First-principles data

At the LAK on r²SCAN geometries level, an O atom (bonded to 1 Ga and 3 Zn; 3.33 Å from the defect) at interstitial H (charge -1; as a hydroxyl; nearest metals Ga at 2.5 Å, Zn at 2.7 Å, Ga at 2.8 Å, Zn at 2.9 Å and In at 2.9 Å) in amorphous indium gallium zinc oxide with an atomic ratio of In:Ga:Zn = 1:3:6 (remark: such values missed their lab check; a learned potential made the glass; metals trap two of the electrons, and in HSE06 such forms are almost never as stable as charge +1; includes a lasting rearrangement of the glass) shows a quadrupole coupling C_Q of ¹⁷O of 2.20 MHz.